DFT results

an MFM capacitor at V = 0 (film: Pca21 Hf0.5Zr0.5O2 (001), both electrodes: TiN (111) with N termination) (8 cation planes thick, ordered alloy, rock-salt TiN strained to fit the film, abrupt single-domain model, polarization counted from cubic fluorite, with 1/2 H added for each outermost cation at its top interface, polarized away from the top interface, at the interface that the polarization points away from) was studied in r²SCAN+rVV10 (remark: not checked against measurements; an electrode reconstructed; the film reconstructed here), where its area-normalised count of contacts from film hydrogen to electrode nitrogen equals 3.8 per nm², its min. contact length (film H to electrode N) equals 1.03 Å, its interatomic distance averaged over H(film)···N(electrode) contacts equals 1.03 Å, its area-normalised count of contacts from film oxygen to electrode titanium equals 7.6 per nm², its min. contact length (film O to electrode Ti) equals 1.90 Å and its interatomic distance averaged over O(film)···Ti(electrode) contacts equals 1.98 Å.